DFT results

| Compound | System | Functional | Remark | Substitution energy [eV] |
|---|---|---|---|---|
| orthorhombic zinc silicon nitride | substitutional germanium on the nitrogen site (site 2 of 2), 1 in 16 | vdW-DF-cx | doubtful: it includes the strain energy of another functional's geometry | 6.79 |
| kesterite Cu₂ZnGeTe₄ | substitutional zirconium on the zinc site, 1 in 4 | DFT-r2SCAN | - | 0.19 |